First-principles data

formula, system, method, remark, result
wurtzite GaN, "native N interstitial paired with a P dopant on a N site, charge -1, C1 symmetry, local vibrational mode: the highest of 3 found about its light atoms, shared by the defect's P and N", PBEsol at r2SCAN's lattice, -, harmonic wavenumber 926 1/cm
β-Si3N4(0001) with 6.0 NH2 and 6.0 NH per nm², "band of the antisymmetric C-H stretch of CH3 bonded to C (4 modes per cell) at the reacting site before the step N-Hf(NH2)(NEtMe)2* + NH3 → N-Hf(NH2)2(NEtMe)* + HNEtMe (earlier: Hf(NEtMe)4 binds at N-H and loses NEtMe as HNEtMe, then NH3 replaces the grafted group's NEtMe with NH2, releasing HNEtMe), 1.5 nm² cell", r2SCAN+rVV10, such values missed their lab check in r2SCAN+rVV10, intensity-weighted ⟨ν̃_harm⟩ 3078 1/cm; Morse-estimated fundamental ν01 2949 1/cm; harmonic wavenumber ν̃ of the deuterated analogue (D instead of H) 2279 1/cm
α-cristobalite SiO2(101) surface with 4.9 single silanol groups per nm², "band of the Hf-Cl stretch of Cl bonded to Hf (one mode per cell) at the reacting site before the step O-HfCl2(OH)* + H2O → O-HfCl(OH)2* + HCl (earlier: HfCl4 binds at O-H and loses Cl as HCl, then H2O replaces the grafted group's Cl with OH, releasing HCl), 1.6 nm² cell", rev-vdW-DF2, "such values missed their lab check in r2SCAN+rVV10; less sure, as it couples to atoms that were held", harmonic wavenumber 363 1/cm
amorphous InGaZnO4 with 6.9 OH/nm², "band of the bend of OH bonded to Ga and In (the lower in wavenumber of 2 such; one mode per cell) at the reacting site before the step O-H* + O-SiH3* → (O)2SiH2* + H2 (earlier: SiH3(NiPr2) binds at O-H and loses NiPr2 as HNiPr2), 1.2 nm² cell", DFT (PBEsol), "such values missed their lab check in r2SCAN+rVV10; one small patch, and a learned potential made the glass; less sure, as it couples to atoms that were held", harmonic wavenumber 413 1/cm